Computed values

[HSE06 + SOC] L12 yttrium trialuminide, hole carriers: highest power factor over relaxation time (300 K) = 0.079 ×10¹⁰ W/(m K² s), highest power factor over relaxation time (600 K) = 0.039 ×10¹⁰ W/(m K² s)
[DFT (r2SCAN)] ZnInGaSe₂S₂ (space group C2): vibrational free energy (50 K) = 33 meV/atom, vibrational free energy (100 K) = 28 meV/atom, vibrational free energy (200 K) = 9 meV/atom, vibrational free energy (298 K) = -21 meV/atom, vibrational free energy (600 K) = -156 meV/atom, vibrational free energy (1000 K) = -394 meV/atom